Formula, Symmetry, Case, Method, Remark, Result
"GaMe3 adsorbed on GaN(10-10), with one F on each top Ga and one H on each top N", -, "coverage 1.01 per nm², reacted: split into GaC2H6F (with F from the surface, on F) and CH3 (on Ga), 1 Ga-C bond opened", RPBE-D3//r2SCAN+rVV10, not checked against measurements; other products may be lower, reactive adsorption energy from the gas (negative if exothermic) -1.46 eV
non-crystalline In-Ga oxide of metal composition In:Ga = 1:2, -, "Ga atom (bonded to 4 O at 1.79 to 1.93 Å), melt-quench model no. 3, without defects", r2SCAN, such values missed their lab check; a learned potential made the glass, gallium-71 quadrupolar coupling C_Q 30.6 MHz; EFG asymmetry parameter η 0.42
CH3CH(CH3)NC(CH3)N adsorbed on θ-CuAl2(101) (Al/Cu-terminated), -, -, rev-vdW-DF2, -, Bader charge on the adsorbate (net) -1.60 e; ΔΦ_ads at an area of 1.41 nm² per adsorbate -0.75 eV; largest harmonic frequency of the adsorbed species 3048 cm-1
wurtzite AlN, P63mc, "Y on Al's site, charge +1, spin 1/2, about Cs symmetry, nucleus: N with 4 Al at 1.85 to 1.91 Å, 2.78 Å from the atom with the most spin, mean of 2 alike", r2SCAN on HSE06 geometries, -, quadrupolar coupling constant CQ for nitrogen-14 0.17 MHz; Voronoi spin population of the atom 0.071 electrons